Calculated properties

Task: estimate the DFT-HSE06 result for GePN3 in P2_1, monoclinic.
Answer: electronic dielectric constant 4.18, n 2.04, refractive index anisotropy (Δn) 0.130, sub-bandgap reflectance 0.118 and optical polarizability 7.34 Å³ per formula unit

Q: What does r²SCAN + spin-orbit coupling give for electrons in C4H14F5N2Sc in Ibam?
A: The thermoelectric power (TEP) at 600 K with doping of 1e+18 per cubic centimetre is -818 uV/K, the thermoelectric power (TEP) at 600 K with doping of 1e+19 per cubic centimetre is -620 uV/K, the thermoelectric power (TEP) at 600 K with doping of 1e+20 per cubic centimetre is -421 uV/K and the thermoelectric power (TEP) at 600 K with doping of 1e+21 per cubic centimetre is -219 uV/K.